Cu (space group Fm-3m), in biaxial tension in (110), equal strains in the plane, free along its normal
functional: r2SCAN
remark: not checked against measurements; approximate; only a few wavevectors were tested
true stress at the first instability (an elastic one): 16.0 GPa
engineering biaxial strain at the first instability: 7.3 %

electron-induced heterolysis of gas-phase Mo(PH<sub>3</sub>) into the Mo anion and the PH<sub>3</sub> cation
functional: CCSD(T)//ωB97X-D3(BJ)
remark: not checked against measurements; a species has a lower, rearranged form
thermochemical threshold energy at 0 K: 9.25 eV

polar orthorhombic (Pca21) Hf<sub>0.5</sub>Zr<sub>0.5</sub>O<sub>2</sub> with Ti on 6.25% of the cation sites, polar-phase (111) in-plane lattice, ε<sub>∥</sub> = -2%, this phase in its lowest-energy epitaxial orientation, single quasirandom Hf<sub>15</sub>Zr<sub>15</sub>Ti<sub>2</sub>O<sub>64</sub> supercell
functional: HSE06 on r2SCAN+rVV10 geometries
remark: not checked against measurements
calculated band gap (counting any defect levels): 4.75 eV

gaseous MoO2(OH)2, name: dihydroxodioxomolybdenum
functional: ωB97M-V//ωB97X-D3(BJ)
remark: not checked against measurements
vertical ionization energy: 11.47 eV
adiabatic ionization energy: 10.83 eV
vertical electron affinity: 0.35 eV
adiabatic electron affinity: 1.59 eV
anion vertical detachment energy: 2.67 eV

wurtzite GaN (space group P63mc), Ca on Ga's site next to a vacancy of N, net spin 0 μB at charge +2 and 1 μB at charge +1
functional: DD-r2SCAN
transition level above valence band (+2/+1): 1.09 eV
transition level below conduction band (+2/+1): 2.60 eV

α-quartz SiO<sub>2</sub> (space group P3<sub>2</sub>21, no. 154), C replacing O (C<sub>O</sub>), charge -1, spin 1/2, about C1 symmetry, nucleus: O with 2 Si at 1.59 to 1.65 Å, 2.82 Å from the atom with the most spin
functional: r2SCAN on HSE06 geometries
quadrupole coupling eQVzz/h of ¹⁷O: -4.78 MHz
net spin on the atom (in its Voronoi cell): 0.025 electrons

C2H6 adsorbed on Si/Ti-terminated C54-TiSi2(131) (axes a < b < c)
functional: detailed balance with unit sticking on r2SCAN+rVV10//rev-vdW-DF2
remark: the same calculation in rev-vdW-DF2 missed its lab check on binding energies
log10 of the desorption rate constant in s⁻¹ (200 °C): 8.5
log10 of the desorption rate constant in s⁻¹ (300 °C): 9.6
log10 of the desorption rate constant in s⁻¹ (400 °C): 10.3

amorphous In-Zn oxide (In:Zn = 1:2), Zn atom (bonded to 4 O at 1.91 to 2.07 Å), defect-free, quenched sample 1
functional: r2SCAN with semicore states
remark: such values missed their lab check; a learned potential made the glass; the sign means little, as η is near 1
quadrupole coupling C_Q of ⁶⁷Zn: -20.0 MHz

aqueous-phase conversion of [WOF<sub>4</sub>(OH)]⁻ to [WO<sub>2</sub>F<sub>4</sub>]²⁻ with release of H⁺
functional: DLPNO-CCSD(T)/CBS//B3LYP-D4 plus ωB97M-V/SMD solvation with no outer waters and a literature proton hydration energy
remark: the same calculation in ωB97M-V/SMD missed its lab check; the method's mean absolute error on like measurements is 4.4 log units
pKa at 25 °C: 1.5

splitting of AlH<sub>2</sub>(PH<sub>3</sub>)⁺ in vacuum into neutral AlH<sub>2</sub> and the PH<sub>3</sub> cation
functional: ωB97M-V//ωB97X-D3(BJ)
remark: not checked against measurements
dissociation energy at 0 K: 4.55 eV

substrate-free Hf<sub>0.5</sub>Zr<sub>0.5</sub>O<sub>2</sub> film 6 cation layers thick, cut parallel to the (-101) plane of the monoclinic P21/c crystal, Hf planes alternating with Zr planes, no capping or adsorbates
functional: r2SCAN+rVV10
remark: not checked against measurements
mean bond length in cation layer 1 (counted from the surface, mean of both faces): 2.038 Å
mean bond length in cation layer 2 (counted from the surface, mean of both faces): 2.130 Å
mean bond length in cation layer 3 (counted from the surface, mean of both faces): 2.156 Å

Ta substituting for one Ru atom in the first layer of the Ru(10-10) surface
functional: r2SCAN+rVV10 on rescaled rev-vdW-DF2 geometries
remark: the same calculation in rev-vdW-DF2 missed its lab check on pure metals
substitution energy (Ta taken from solid Ta, Ru returned to solid Ru): -1.15 eV
segregation energy (from the like site 4.6 Å deep, negative if this site is favored): -0.36 eV

gaseous n-C3F7I, name: heptafluoro-1-iodopropane
functional: B2GP-PLYP-D3(BJ)//ωB97X-D3(BJ)
remark: not checked against measurements; spin-contaminated
anion vertical detachment energy: 3.07 eV

rutile TiO2 with 2 Al for Ti and 1 O vacancy in 16 formula units, lowest arrangement found, (110) film at +2% biaxial strain, space group Cm
functional: DD-PBE0 on r2SCAN+rVV10 geometries
remark: not checked against measurements; the rutile cell can't hold a distortion that may lower it; for one orientation of the dopants
calculated band gap: 3.33 eV

subsurface interstitial N under the Si-terminated tetragonal WSi2(112) surface, 1.2 N atoms/nm², most stable site up to 2.15 Å deep
functional: r2SCAN+rVV10 on rescaled rev-vdW-DF2 geometries
remark: the same calculation in rev-vdW-DF2 missed its lab check on pure metals
absorption energy (N taken from gaseous NH3 minus 3/2 H2, negative if exothermic): 2.18 eV
energy relative to N on the surface: 2.24 eV

complexation reaction [Al(H<sub>2</sub>O)<sub>6</sub>]³⁺ + C<sub>4</sub>H<sub>4</sub>O<sub>6</sub>²⁻ = [Al(C<sub>4</sub>H<sub>4</sub>O<sub>6</sub>)(H<sub>2</sub>O)<sub>4</sub>]⁺ + 2 H<sub>2</sub>O in water, ligand, in any protonation state: L-tartrate
functional: r2SCAN-D4/SMD//B3LYP-D4 with 12 explicit outer waters
remark: the same calculation in ωB97M-V/SMD missed its lab check; the method's mean absolute error on like measurements is 1.9 log units
log10 of the binding constant at 25 °C: 7.2

Ge_Sc defect in the topmost plane of the Sc-terminated (010) surface of ScSi, axes c < a < b
functional: r2SCAN+rVV10 on rescaled rev-vdW-DF2 geometries
remark: the same calculation in rev-vdW-DF2 missed its lab check on pure metals; run without spin, though it may be magnetic
substitution energy (Ge taken from solid Ge, Sc returned to solid Sc): 2.30 eV

*Al(N(CH<sub>3</sub>)<sub>2</sub>)3Cl → *Al(N(CH<sub>3</sub>)<sub>2</sub>)3 + *Cl on γ-TiAl(110) (Al-terminated)
functional: harmonic transition-state theory on r2SCAN+rVV10//rev-vdW-DF2
remark: the same calculation in rev-vdW-DF2 missed its lab check on barriers; the slab's lower magnetic state isn't used
log10 of the forward rate constant in s⁻¹ (200 °C): 3.3
log10 of the forward rate constant in s⁻¹ (300 °C): 5.1
log10 of the forward rate constant in s⁻¹ (400 °C): 6.4
log10 of the backward rate constant in s⁻¹ (300 °C, per site at unit coverages): 4.7

silicon (111) with a full monolayer of CH<sub>3</sub>, one on each top-layer atom, etch step (*Si)3Si(CH3) + H2O(g) + H2O(g) → (*Si)3Si(OH) + CH4(g) + H2O(g) (H2O replacing CH3, with a second H2O as the proton's relay), 1.15 nm² supercell
functional: RPBE//r2SCAN+rVV10
remark: r2SCAN+rVV10 missed its lab check on barriers
activation barrier (from the adsorbed state): 4.06 eV
transition-state energy (relative to the separated reactants): 3.97 eV
reverse barrier (from the adsorbed products): 4.97 eV

gaseous GeMe3(NC4H8), name: trimethyl(pyrrolidino)germane
functional: binary-encounter-Bethe (BEB) theory on Hartree-Fock orbitals with an ωB97M-V threshold
remark: not checked against measurements
electron-impact ionization rate coefficient (Maxwellian electrons, kT = 2 eV): 7e-16 m³/s
electron-impact ionization rate coefficient (Maxwellian electrons, kT = 3 eV): 4.9e-15 m³/s
electron-impact ionization rate coefficient (Maxwellian electrons, kT = 5 eV): 3.1e-14 m³/s
electron-impact ionization rate coefficient (Maxwellian electrons, kT = 10 eV): 1.6e-13 m³/s

isolated neutral F–Sn atom pair, spin-polarized (unrestricted), lowest state found
functional: scalar-relativistic r2SCAN
expectation value of S² (1.1 Å apart): 0.76
expectation value of S² (1.2 Å apart): 0.76
expectation value of S² (1.3 Å apart): 0.76
expectation value of S² (1.4 Å apart): 0.76
expectation value of S² (1.5 Å apart): 0.76
expectation value of S² (1.6 Å apart): 0.76

loss of H⁻ from MnH(CO)5 on gas-phase electron attachment to leave neutral Mn(CO)5
functional: r2SCAN-D4//ωB97X-D3(BJ)
remark: not checked against measurements
thermochemical threshold energy at 0 K: 2.06 eV

amorphous MoO3 with 4.1 OH per nm² (a model of molybdenum's native oxide), reaction Hf(NO3)4 → Hf(NO3)3* + NO3*, 1.46 nm² cell
functional: ωB97M-V//r2SCAN+rVV10
remark: r2SCAN+rVV10 missed its lab check on barriers; a higher saddle may lie on the way; an unconfirmed saddle; one patch of a glass that a learned potential made
activation barrier (from the adsorbed state): 1.46 eV
transition-state energy (relative to the separated reactants): 0.35 eV

isolated neutral Cr–Co atom pair, energy: CM frame, scattering: classical, potential: repulsive part, state: lowest found
functional: scalar-relativistic r2SCAN
remark: not checked against measurements
momentum-transfer cross section (at 100 eV): 2.90 Å²
momentum-transfer cross section (at 300 eV): 1.83 Å²
momentum-transfer cross section (at 1000 eV): 1.01 Å²
momentum-transfer cross section (at 3000 eV): 0.531 Å²